Computed values

When C4H6B12Cs2I12N2 (C2/m) is calculated with r2SCAN+rVV10, the electron DOS effective mass is 0.60 m₀, the effective density of states for electrons at T = 300 K is 1.2e+19 cm⁻³, the energy separation between the two lowest conduction bands is 1.95 eV, the effective hole mass is 3.3 m₀, the valence band DOS mass is 3.3 m₀ and the valence band effective density of states Nv at 300 K is 1.5e+20 cm⁻³.
When Ba2AtBr3 (P-4m2) is calculated with r2SCAN+rVV10, the electron DOS effective mass is 0.41 m₀, the effective density of states for electrons at T = 300 K is 6.6e+18 cm⁻³, the energy separation between the two lowest conduction bands is 0.00 eV, the effective hole mass is 1.0 m₀, the valence band DOS mass is 3.9 m₀ and the valence band effective density of states Nv at 300 K is 1.9e+20 cm⁻³.
When C6H10O3 (P32) is calculated with r2SCAN+rVV10, the electron DOS effective mass is 3.8 m₀, the effective density of states for electrons at T = 300 K is 1.8e+20 cm⁻³, the energy separation between the two lowest conduction bands is 0.04 eV, the effective hole mass is 19 m₀, the valence band DOS mass is 9.7 m₀ and the valence band effective density of states Nv at 300 K is 7.6e+20 cm⁻³.
We ran DFT (r2SCAN) on Y12Ge5S28 (P1) and found that its electron DOS effective mass is 2.2 m₀, its effective density of states for electrons at T = 300 K is 8.2e+19 cm⁻³, its energy separation between the two lowest conduction bands is 1.07 eV, its effective hole mass is 4.0 m₀, its valence band DOS mass is 6.2 m₀ and its valence band effective density of states Nv at 300 K is 3.9e+20 cm⁻³.
When C16H12BrNO (P-1) is calculated with r2SCAN+rVV10, the electron DOS effective mass is 4.5 m₀, the effective density of states for electrons at T = 300 K is 2.4e+20 cm⁻³, the energy separation between the two lowest conduction bands is 0.12 eV, the effective hole mass is 7.6 m₀, the valence band DOS mass is 4.8 m₀ and the valence band effective density of states Nv at 300 K is 2.7e+20 cm⁻³.
We ran DFT (r2SCAN) on alpha-LaS2 and found that its electron DOS effective mass is 0.45 m₀, its effective density of states for electrons at T = 300 K is 7.6e+18 cm⁻³, its energy separation between the two lowest conduction bands is 1.16 eV, its effective hole mass is 0.56 m₀, its valence band DOS mass is 2.0 m₀ and its valence band effective density of states Nv at 300 K is 6.8e+19 cm⁻³.
We ran r2SCAN+rVV10 on Cs3RbNa2Bi2 (P3m1) and found that its electron DOS effective mass is 0.14 m₀, its effective density of states for electrons at T = 300 K is 1.3e+18 cm⁻³, its energy separation between the two lowest conduction bands is 1.49 eV, its effective hole mass is 2.7 m₀, its valence band DOS mass is 5.9 m₀ and its valence band effective density of states Nv at 300 K is 3.6e+20 cm⁻³.
When RaMnSbF (P4/nmm) is calculated with r2SCAN+rVV10, the electron DOS effective mass is 3.6 m₀, the effective density of states for electrons at T = 300 K is 1.7e+20 cm⁻³, the CB1–CB2 separation within the CBM spin channel is 0.00 eV, the effective hole mass is 0.58 m₀, the valence band DOS mass is 3.0 m₀ and the valence band effective density of states Nv at 300 K is 1.3e+20 cm⁻³.
We ran DFT (r2SCAN) on ZrW2O8 (Pmn21) and found that its electron DOS effective mass is 0.90 m₀, its effective density of states for electrons at T = 300 K is 2.1e+19 cm⁻³, its energy separation between the two lowest conduction bands is 0.32 eV, its effective hole mass is 4.2 m₀, its valence band DOS mass is 6.7 m₀ and its valence band effective density of states Nv at 300 K is 4.3e+20 cm⁻³.
We ran DFT (r2SCAN) on AgBSe2 (C2/c) and found that its electron DOS effective mass is 0.83 m₀, its effective density of states for electrons at T = 300 K is 1.9e+19 cm⁻³, its energy separation between the two lowest conduction bands is 0.00 eV, its effective hole mass is 1.2 m₀, its valence band DOS mass is 1.9 m₀ and its valence band effective density of states Nv at 300 K is 6.4e+19 cm⁻³.
When LiScGe2O6 (P21/c) is calculated with DFT (r2SCAN), the electron DOS effective mass is 0.53 m₀, the effective density of states for electrons at T = 300 K is 9.8e+18 cm⁻³, the energy separation between the two lowest conduction bands is 0.79 eV, the effective hole mass is 7.0 m₀, the valence band DOS mass is 8.7 m₀ and the valence band effective density of states Nv at 300 K is 6.4e+20 cm⁻³.
When MgNiFeO(PO4)2 (Pnma) is calculated with r2SCAN+U, the electron DOS effective mass is 6.0 m₀, the effective density of states for electrons at T = 300 K is 3.7e+20 cm⁻³, the CB1–CB2 separation within the CBM spin channel is 0.00 eV, the effective hole mass is 3.9 m₀, the valence band DOS mass is 6.4 m₀ and the valence band effective density of states Nv at 300 K is 4.1e+20 cm⁻³.
We ran r2SCAN+rVV10 on C18H13Br2Cl (C2) and found that its electron DOS effective mass is 6.5 m₀, its effective density of states for electrons at T = 300 K is 4.1e+20 cm⁻³, its energy separation between the two lowest conduction bands is 0.00 eV, its effective hole mass is 4.3 m₀, its valence band DOS mass is 5.1 m₀ and its valence band effective density of states Nv at 300 K is 2.9e+20 cm⁻³.
When Cu3Mn(SeO3)4 (P-1) is calculated with r2SCAN+U, the electron DOS effective mass is 3.5 m₀, the effective density of states for electrons at T = 300 K is 1.6e+20 cm⁻³, the CB1–CB2 separation within the CBM spin channel is 0.19 eV, the separation between Ec↑ and Ec↓ is 2.87 eV, the effective hole mass is 4.4 m₀ and the valence band DOS mass is 5.0 m₀.
When C5H9ClN6O2 (P21) is calculated with r2SCAN+rVV10, the electron DOS effective mass is 6.7 m₀, the effective density of states for electrons at T = 300 K is 4.3e+20 cm⁻³, the energy separation between the two lowest conduction bands is 0.00 eV, the effective hole mass is 3.4 m₀, the valence band DOS mass is 5.6 m₀ and the valence band effective density of states Nv at 300 K is 3.3e+20 cm⁻³.
We ran r2SCAN+rVV10 on Rb4La3CeSe8 (R-3m) and found that its electron DOS effective mass is 12 m₀, its effective density of states for electrons at T = 300 K is 9.9e+20 cm⁻³, its CB1–CB2 separation within the CBM spin channel is 0.00 eV, its separation between Ec↑ and Ec↓ is 0.05 eV, its valence band DOS mass is 16 m₀ and its valence band effective density of states Nv at 300 K is 1.6e+21 cm⁻³.